{"formula": "Si on Ga's site near the interface of amorphous HfO2 on amorphous InGa3Zn2O8", "case": "3.0 Å into the amorphous InGa3Zn2O8 from interface 1", "xc": "HISS", "remark": "one site in one model; shallow levels aren't counted", "q for E_VBM ≤ E_F ≤ E_CBM in a-InGa3Zn2O8 [e]": 1}